Calculated properties

[HSE] CdTlI3 (Pnma): calculated Eg (direct) = 3.06 eV, calculated band gap including spin-orbit coupling = 2.71 eV
[HSE] SnGa4Sb2Se (I-42m): calculated Eg (direct) = 0.58 eV, calculated band gap including spin-orbit coupling = 0.44 eV